Q: What does SCAN+rVV10 give for KTlPdClBr3 [Pm]?
A: The energy of mixing from Tl2PdClBr3 and K2PdClBr3 in the Amm2 structure is 1.502 meV/atom.